Task: estimate the r2SCAN result for VTa₂N₃ (R32, no. 155).
Answer: enthalpy of formation -1.32 eV per atom

Q: What does MS1 give for CsNaHgSe₂ (I4̄m2, no. 119)?
A: The enthalpy of formation is -0.91 eV per atom.

Q: What does PBEsol give for Zr₃VC₄ (Cmmm, no. 65)?
A: The enthalpy of formation is -0.73 eV per atom.

Task: estimate the LDA result for CePdSb (P6₃/mmc, no. 194).
Answer: enthalpy of formation -0.90 eV per atom